Compound	Space group	Functional	Effective mass of electrons [m0]
K₂ZnSiTe₄	I4̄2m, No. 121	LDA	0.28
SBN50 (BaSrNb₄O₁₂)	P2/m, No. 10	mTASK	0.86